Computed values

| crystal | symmetry | system | functional | result | experiment |
|---|---|---|---|---|---|
| 3R-WS2 | R3m | at 3 GPa | LMBJ | calculated bandgap 1.0 eV | WS2 (3R, R3m) at ambient pressure: optical gap = 2.07 eV |
| cesium rubidium gold bromide CsRb5Au2Br4 | C2/m, #12 | - | BEEF-vdW | cell volume per atom 47 Å^3/atom | - |